Computed values

At the DFT-PBEsol level, Al3As2Sb (P3m1) (remark: doubtful) shows a low-frequency dielectric constant of 12.4.
According to DFT-PBE, PbSiC2 (P3m1) (remark: doubtful) has a low-frequency dielectric constant of 15.4.